Calculated properties

The Si_Ni defect in B31 NiSi was studied in RPBE (remark: not checked against measurements), where its relaxation volume equals 5.8 Å³, its slope of the formation energy with tensile biaxial strain in the (001) plane equals -98 meV/% and its slope of the formation energy with tensile strain under uniaxial stress along [100] equals 32 meV/%. SiMe2(NMe2)2 adsorbed on hydroxylated anatase TiO2(001), with 4.7 terminal OH per nm² (coverage 0.78 per nm², intact) was studied in rev-vdW-DF2//r2SCAN+rVV10 (remark: not checked against measurements; the real surface's reconstruction is left out; at best metastable, as a reacted form is lower in r2SCAN+rVV10), where its adsorption energy (negative if bound) equals -0.72 eV. The reaction N-[C3H7Cl2Si]* + Hf(NMe2)4 → N-Hf(NMe2)3* + [C3H7Cl2Si]NMe2 (Hf(NMe2)4 = tetrakis(dimethylamido)hafnium) at a full inhibitor layer of trichloro(propyl)silane (bound by Si(nPr)Cl3 + H* → SiC3H7Cl2* + HCl; 2.6 per nm²) on amorphous Si3N4 with 4.3 NH2 and 4.3 NH per 100 Å² of surface (1.16 nm² cell) was studied in ωB97M-V//r2SCAN+rVV10 (remark: not checked against measurements; from a constrained structure, not a true saddle; its edge-sharing tetrahedra may be unusually reactive; one patch of a glass that a learned potential made; the slab has a lower form), where its transition-state energy (relative to the separated reactants) equals 4.61 eV and its activation barrier (from the adsorbed state) equals 5.55 eV. an isolated neutral P–S atom pair (lowest electronic state found, relative to the separate atoms) was studied in scalar-relativistic r2SCAN (remark: not checked against measurements), where its interaction energy (1.5 Å apart) equals 0.643 eV, its interaction energy (1.6 Å apart) equals -2.155 eV and its interaction energy (1.8 Å apart) equals -4.400 eV. Within r2SCAN+rVV10, the reaction O-H* + Ru(EtCp)2 → O-Ru(EtCp)* + EtCpH (Ru(EtCp)2 = bis(ethylcyclopentadienyl)ruthenium) at a full inhibitor layer of ethanol (bound by EtOH + OH* → C2H5O* + H2O; 5.4 per nm²) on a-Al2O3 with a surface OH coverage of 7.2 per nm² (1.11 nm² cell) (remark: not checked against measurements; a higher saddle may lie on the way; from a constrained structure, not a true saddle; one patch of a glass that a learned potential made; the slab has a lower form) is found to have a transition-state energy (relative to the separated reactants) of 3.68 eV, an activation barrier (from the adsorbed state) of 4.45 eV and a shift of the transition-state energy by the inhibitor (inhibited less uninhibited surface, each at its best site) of 2.82 eV. Within HSE06+rVV10 on r2SCAN+rVV10 geometries, one Sc atom on free-standing monolayer h-BN with a V_B + 3 O complex (single B vacancy, 3 rim atoms replaced by O) (remark: not checked against measurements) is found to have a barrier to pass through the sheet from where it lands of 1.91 eV. gaseous TiBr3 (name: titanium tribromide) was studied in ωB97M-V without VV10//ωB97X-D3(BJ) (remark: not checked against measurements), where its mean static electronic polarizability equals 15.0 Å³. Within r2SCAN+rVV10, polar orthorhombic (Pca21) HfO2 with Lu on 6.25% of the cation sites and Ta on 6.25% of the cation sites (stress-free, one quasi-random Hf28Lu2Ta2O64 cell, uniform polarization reversal with the polar and spacer layers swapping roles) (remark: not checked against measurements; another path to the same state is lower) is found to have a switching barrier of 84.1 meV per formula unit.